Calculated properties

At the MACE-MPA-0+D3(BJ) (machine-learned potential) level, Ga₅NPAs₃ (Imm2) shows a polycrystalline shear modulus in the Voigt-Reuss-Hill approximation of 32.96 GPa, a Young's modulus E in the Hill approximation of 87.07 GPa, a VRH Poisson's ratio of 0.321, a Vickers hardness (empirical model) of 4.976 GPa, a longitudinal acoustic velocity (polycrystalline average) of 4.889 km/s and a polycrystalline transverse sound velocity of 2.511 km/s.
According to PET-OMat-S (machine-learned potential), Co₂AgCu₂Al₅ (Cm) has a polycrystalline shear modulus in the Voigt-Reuss-Hill approximation of 54.34 GPa, a Young's modulus E in the Hill approximation of 141.8 GPa, a VRH Poisson's ratio of 0.305, a longitudinal acoustic velocity (polycrystalline average) of 5.795 km/s, a polycrystalline transverse sound velocity of 3.072 km/s and an elastic-constant Debye temperature T_D of 423.5 K.
At the SevenNet-0 (machine-learned potential) level, V₃Ni₂Ir (C2/m) shows a polycrystalline shear modulus in the Voigt-Reuss-Hill approximation of 48.50 GPa, a Young's modulus E in the Hill approximation of 132.5 GPa, a highest zone-center phonon frequency of the computed cell of 209.8 cm-1, a VIr–VNi mixing energy (P4/mmm endmembers as reference) of 11.39 meV atom⁻¹, a VRH Poisson's ratio of 0.366 and a longitudinal acoustic velocity (polycrystalline average) of 4.746 km/s.
At the SevenNet-0 (machine-learned potential) level, ordered TaNiGe₀.₅Si₀.₅ (Pmc2₁) shows a polycrystalline shear modulus in the Voigt-Reuss-Hill approximation of 46.13 GPa, a Young's modulus E in the Hill approximation of 128.1 GPa, a VRH Poisson's ratio of 0.389, a longitudinal acoustic velocity (polycrystalline average) of 4.692 km/s, a polycrystalline transverse sound velocity of 2.002 km/s and an elastic-constant Debye temperature T_D of 279.9 K.
According to PET-MAD-S 1.6 (machine-learned potential), ordered W₀.₆Mo₀.₄Si₂ (I4/mmm) has a polycrystalline shear modulus in the Voigt-Reuss-Hill approximation of 178.3 GPa, a Young's modulus E in the Hill approximation of 411.7 GPa, a second-order elastic constant C11 of 374.8 GPa, a second-order elastic constant C12 of 112.0 GPa, a second-order elastic constant C13 of 80.12 GPa and a second-order elastic constant C33 of 498.8 GPa.
According to PET-OMat-S (machine-learned potential), ordered Zr₁.₅Ti₀.₅CoGe (Pm) has a polycrystalline shear modulus in the Voigt-Reuss-Hill approximation of 60.20 GPa, a Young's modulus E in the Hill approximation of 157.1 GPa, a highest zone-center phonon frequency of the computed cell of 254.9 cm-1, a VRH Poisson's ratio of 0.304, a longitudinal acoustic velocity (polycrystalline average) of 5.499 km/s and a polycrystalline transverse sound velocity of 2.916 km/s.
According to PET-MAD-S 1.6 (machine-learned potential), HfPd₄Zn₅ (P4/mmm) has a polycrystalline shear modulus in the Voigt-Reuss-Hill approximation of 32.57 GPa, a Young's modulus E in the Hill approximation of 90.15 GPa, a second-order elastic constant C11 of 137.9 GPa, a second-order elastic constant C12 of 130.5 GPa, a second-order elastic constant C13 of 117.7 GPa and a second-order elastic constant C33 of 156.7 GPa.
According to EAM (force field), Pt₄Ag₅ (I4/mmm) has a polycrystalline shear modulus in the Voigt-Reuss-Hill approximation of 45.64 GPa, a Young's modulus E in the Hill approximation of 124.5 GPa, a second-order elastic constant C11 of 201.8 GPa, a second-order elastic constant C12 of 97.03 GPa, a second-order elastic constant C13 of 144.0 GPa and a second-order elastic constant C33 of 227.2 GPa.
According to MACE-MPA-0+D3(BJ) (machine-learned potential), SnLa₂PbO₆ (R3) has a polycrystalline shear modulus in the Voigt-Reuss-Hill approximation of 33.18 GPa, a Young's modulus E in the Hill approximation of 87.06 GPa, a second-order elastic constant C11 of 176.0 GPa, a second-order elastic constant C12 of 92.02 GPa, a second-order elastic constant C13 of 53.83 GPa and a second-order elastic constant C33 of 65.05 GPa.
According to SevenNet-l3i5 (machine-learned potential), ordered Cs₀.₅K₀.₅LiCdO₂ (Cm) has a polycrystalline shear modulus in the Voigt-Reuss-Hill approximation of 15.23 GPa, a Young's modulus E in the Hill approximation of 40.74 GPa, a highest zone-center phonon frequency of the computed cell of 476.5 cm-1, a CsLiCdO₂–KLiCdO₂ mixing energy (C2/m endmembers as reference) of 9.357 meV atom⁻¹, a VRH Poisson's ratio of 0.337 and a longitudinal acoustic velocity (polycrystalline average) of 3.696 km/s.
According to Stillinger-Weber (force field), ordered ZnS₀.₈Se₀.₂ (I4̄) has a polycrystalline shear modulus in the Voigt-Reuss-Hill approximation of 28.44 GPa, a Young's modulus E in the Hill approximation of 76.14 GPa, a second-order elastic constant C11 of 114.6 GPa, a second-order elastic constant C12 of 61.84 GPa, a second-order elastic constant C13 of 61.93 GPa and a second-order elastic constant C33 of 107.5 GPa.
According to PET-OMat-S (machine-learned potential), Ta₈AgAu₃ (P1) has a polycrystalline shear modulus in the Voigt-Reuss-Hill approximation of 47.30 GPa, a Young's modulus E in the Hill approximation of 129.6 GPa, a highest zone-center phonon frequency of the computed cell of 171.7 cm-1, a Ta₂Au–Ta₂Ag mixing energy (C2/m endmembers as reference) of -1.547 meV atom⁻¹, a VRH Poisson's ratio of 0.370 and a longitudinal acoustic velocity (polycrystalline average) of 3.730 km/s.
At the PET-MAD-S 1.6 (machine-learned potential) level, Hf2IrSi2 (Immm) shows a polycrystalline shear modulus in the Voigt-Reuss-Hill approximation of 84.22 GPa, a Young's modulus E in the Hill approximation of 214.4 GPa, a VRH Poisson's ratio of 0.273, a longitudinal acoustic velocity (polycrystalline average) of 4.658 km/s, a polycrystalline transverse sound velocity of 2.603 km/s and an elastic-constant Debye temperature T_D of 341.1 K.
According to MACE-MPA-0 (machine-learned potential), Sr₃AlO (Pm3̄m) has a polycrystalline shear modulus in the Voigt-Reuss-Hill approximation of 29.12 GPa, a Young's modulus E in the Hill approximation of 69.98 GPa, a second-order elastic constant C11 of 65.58 GPa, a second-order elastic constant C12 of 25.84 GPa, a second-order elastic constant C44 of 37.62 GPa and a VRH Poisson's ratio of 0.202.
According to PET-MAD-S 1.6 (machine-learned potential), WIr₂Al (P4/mmm) has a polycrystalline shear modulus in the Voigt-Reuss-Hill approximation of 149.5 GPa, a Young's modulus E in the Hill approximation of 370.4 GPa, a second-order elastic constant C11 of 476.9 GPa, a second-order elastic constant C12 of 84.23 GPa, a second-order elastic constant C13 of 163.9 GPa and a second-order elastic constant C33 of 351.0 GPa.
At the PBEsol level, ordered Mg₀.₂₅Cd₀.₇₅O (Cmmm) shows a polycrystalline shear modulus in the Voigt-Reuss-Hill approximation of 55.67 GPa, a Young's modulus E in the Hill approximation of 148.2 GPa, a VRH Poisson's ratio of 0.331, a longitudinal acoustic velocity (polycrystalline average) of 5.499 km/s, a polycrystalline transverse sound velocity of 2.763 km/s and an elastic-constant Debye temperature T_D of 401.7 K.
At the MACE-MPA-0 (machine-learned potential) level, SrAg₄Zn (P6̄m2) shows a polycrystalline shear modulus in the Voigt-Reuss-Hill approximation of 20.62 GPa, a Young's modulus E in the Hill approximation of 54.69 GPa, a second-order elastic constant C11 of 75.10 GPa, a second-order elastic constant C12 of 34.71 GPa, a second-order elastic constant C13 of 40.65 GPa and a second-order elastic constant C33 of 94.66 GPa.
At the r²SCAN level, In₄AsNSb₂ (Pm) shows a polycrystalline shear modulus in the Voigt-Reuss-Hill approximation of 23.95 GPa, a Young's modulus E in the Hill approximation of 62.98 GPa, an In₂AsSb–In₂NSb mixing energy (Pmc21 endmembers as reference) of 45.58 meV atom⁻¹, a VRH Poisson's ratio of 0.315, a Vickers hardness (empirical model) of 3.617 GPa and a longitudinal acoustic velocity (polycrystalline average) of 3.862 km/s.
At the MACE-MPA-0 (machine-learned potential) level, Hf₂Zr₂Ni₃As₈ (P4̄m2) shows a polycrystalline shear modulus in the Voigt-Reuss-Hill approximation of 59.04 GPa, a Young's modulus E in the Hill approximation of 154.4 GPa, a second-order elastic constant C11 of 212.8 GPa, a second-order elastic constant C12 of 98.79 GPa, a second-order elastic constant C13 of 105.2 GPa and a second-order elastic constant C33 of 165.2 GPa.
At the PBEsol level, Mg₂NiPdO₆ (R3) shows a polycrystalline shear modulus in the Voigt-Reuss-Hill approximation of 81.23 GPa, a Young's modulus E in the Hill approximation of 210.7 GPa, a highest zone-center phonon frequency of the computed cell of 658.2 cm-1, a MgNiO₃–MgPdO₃ mixing energy (R3̄ endmembers as reference) of 6.541 meV atom⁻¹, a VRH Poisson's ratio of 0.297 and a longitudinal acoustic velocity (polycrystalline average) of 7.349 km/s.
According to PBEsol, PbSn₂SSe₂ (Fmmm) has a polycrystalline shear modulus in the Voigt-Reuss-Hill approximation of 30.91 GPa, a Young's modulus E in the Hill approximation of 78.37 GPa, a VRH Poisson's ratio of 0.268, a longitudinal acoustic velocity (polycrystalline average) of 3.809 km/s, a polycrystalline transverse sound velocity of 2.146 km/s and an elastic-constant Debye temperature T_D of 239.4 K.
At the PET-OMat-S (machine-learned potential) level, ordered Zr₁.₅Ti₁.₅Ir (R32) (remark: doubtful: the cell is unstable against strain in DFT) shows a polycrystalline shear modulus in the Voigt-Reuss-Hill approximation of 24.05 GPa, a Young's modulus E in the Hill approximation of 68.48 GPa, a VRH Poisson's ratio of 0.424, a longitudinal acoustic velocity (polycrystalline average) of 4.420 km/s, a polycrystalline transverse sound velocity of 1.607 km/s and an elastic-constant Debye temperature T_D of 207.8 K.
At the SevenNet-l3i5 (machine-learned potential) level, ordered Ta₁.₅Nb₂.₅Si₃ (Amm2) shows a polycrystalline shear modulus in the Voigt-Reuss-Hill approximation of 35.81 GPa, a Young's modulus E in the Hill approximation of 100.7 GPa, a highest zone-center phonon frequency of the computed cell of 370.0 cm-1, a Nb₄Si₃–Ta₄Si₃ mixing energy (I4/mmm endmembers as reference) of -1.839 meV atom⁻¹, a VRH Poisson's ratio of 0.407 and a longitudinal acoustic velocity (polycrystalline average) of 5.135 km/s.
According to MACE-MPA-0+D3(BJ) (machine-learned potential), YBiO2I2 (P4mm) has a polycrystalline shear modulus in the Voigt-Reuss-Hill approximation of 24.16 GPa, a Young's modulus E in the Hill approximation of 59.45 GPa, a second-order elastic constant C11 of 113.3 GPa, a second-order elastic constant C12 of 34.02 GPa, a second-order elastic constant C13 of 13.91 GPa and a second-order elastic constant C33 of 36.97 GPa.
At the HSE06 level, Ni₂In₃Sn (Pn3̄m) shows a polycrystalline shear modulus in the Voigt-Reuss-Hill approximation of 46.57 GPa, a Young's modulus E in the Hill approximation of 119.6 GPa, a highest zone-center phonon frequency of the computed cell of 195.2 cm-1, a VRH Poisson's ratio of 0.284, a longitudinal acoustic velocity (polycrystalline average) of 4.330 km/s and a polycrystalline transverse sound velocity of 2.379 km/s.
At the SevenNet-l3i5 (machine-learned potential) level, Co₃Cu₅ (P2/m) shows a polycrystalline shear modulus in the Voigt-Reuss-Hill approximation of 58.74 GPa, a Young's modulus E in the Hill approximation of 160.5 GPa, a highest zone-center phonon frequency of the computed cell of 279.9 cm-1, a VRH Poisson's ratio of 0.366, a longitudinal acoustic velocity (polycrystalline average) of 5.566 km/s and a polycrystalline transverse sound velocity of 2.558 km/s.
At the PET-OMat-S (machine-learned potential) level, V₁₀MnCuSi₄ (I4̄2m) shows a polycrystalline shear modulus in the Voigt-Reuss-Hill approximation of 83.88 GPa, a Young's modulus E in the Hill approximation of 217.8 GPa, a highest zone-center phonon frequency of the computed cell of 372.9 cm-1, a V₅MnSi₂–V₅CuSi₂ mixing energy (P4̄m2 endmembers as reference) of -8.992 meV atom⁻¹, a VRH Poisson's ratio of 0.298 and a longitudinal acoustic velocity (polycrystalline average) of 6.965 km/s.
At the PET-OMAD-S (machine-learned potential) level, LaSc₅Al₄ (P4/mmm) shows a polycrystalline shear modulus in the Voigt-Reuss-Hill approximation of 30.27 GPa, a Young's modulus E in the Hill approximation of 78.00 GPa, a second-order elastic constant C11 of 84.51 GPa, a second-order elastic constant C12 of 44.39 GPa, a second-order elastic constant C13 of 55.23 GPa and a second-order elastic constant C33 of 74.72 GPa.
According to MACE-MPA-0 (machine-learned potential), Ba₂SrAg₃O₆ (C2/m) has a polycrystalline shear modulus in the Voigt-Reuss-Hill approximation of 39.55 GPa, a Young's modulus E in the Hill approximation of 100.4 GPa, a highest zone-center phonon frequency of the computed cell of 434.4 cm-1, a SrAgO₂–BaAgO₂ mixing energy (P4/mmm endmembers as reference) of 6.747 meV atom⁻¹, a VRH Poisson's ratio of 0.270 and a longitudinal acoustic velocity (polycrystalline average) of 4.418 km/s.
According to PBEsol+D3, CaBiO₃ (R3̄) has a polycrystalline shear modulus in the Voigt-Reuss-Hill approximation of 51.80 GPa, a Young's modulus E in the Hill approximation of 134.9 GPa, a second-order elastic constant C11 of 205.1 GPa, a second-order elastic constant C12 of 98.75 GPa, a second-order elastic constant C13 of 74.14 GPa and a second-order elastic constant C33 of 144.2 GPa.
According to PET-MAD-S 1.6+D3(BJ) (machine-learned potential), BiSbSe₃ (Cm) has a polycrystalline shear modulus in the Voigt-Reuss-Hill approximation of 15.15 GPa, a Young's modulus E in the Hill approximation of 39.40 GPa, a highest zone-center phonon frequency of the computed cell of 199.7 cm-1, a Bi₂Se₃–Sb₂Se₃ mixing energy (P3̄m1 endmembers as reference) of -2.543 meV atom⁻¹ and a VRH Poisson's ratio of 0.300.
According to rVV10, FeTaNbS₆ (P1) has a polycrystalline shear modulus in the Voigt-Reuss-Hill approximation of 25.67 GPa, a Young's modulus E in the Hill approximation of 66.07 GPa, a highest zone-center phonon frequency of the computed cell of 388.6 cm-1, a FeTa₂S₆–FeNb₂S₆ mixing energy (Cm endmembers as reference) of -0.352 meV atom⁻¹ and a VRH Poisson's ratio of 0.287.